Computed values

Calculations on CrPtAl in P63/mmc with LAK (remark: not the ground state) yield an energy of formation of -0.65 eV per atom.
With TM, we obtain for Bi2AsTe in R-3m, No. 166 an energy of formation of -0.07 eV per atom.
Calculations on Zr4CoPdP2 in Pm, No. 6 with GGA-PBEsol yield an energy of formation of -1.03 eV per atom.
Calculations on W2Cr3N5 in P-6m2, No. 187 with RPA@r2SCAN yield an energy of formation of -0.37 eV per atom.
With GGA-PBEsol, we obtain for Na2MgCl2Br2 in Cmmm, No. 65 an energy of formation of -1.78 eV per atom.
With r²SCAN, we obtain for U2IrC2 in I4/mmm, No. 139 (remark: doubtful) an energy of formation of -0.50 eV per atom.
Calculations on BaBiPO6 in P312, No. 149 with revTPSS (remark: doubtful: it includes the strain energy of another functional's geometry) yield an energy of formation of -1.79 eV per atom.
With LDA, we obtain for KAgMnCl6 in P312, No. 149 (remark: doubtful: it includes the strain energy of another functional's geometry) an energy of formation of -1.12 eV per atom.
Calculations on In3AlN3P in P3m1, No. 156 with GGA-PBEsol yield an energy of formation of -0.19 eV per atom.
Calculations on IrGa2 in Fm-3m, No. 225 with GGA-PBEsol yield an energy of formation of -0.36 eV per atom.
Calculations on TiSn3S2Se4Te2 in P3m1 with rev-vdW-DF2 yield an energy of formation of -0.28 eV per atom.
Calculations on Ni2CuAl5 in Imm2 with rev-vdW-DF2 (remark: doubtful: it includes the strain energy of another functional's geometry) yield an energy of formation of -0.26 eV per atom.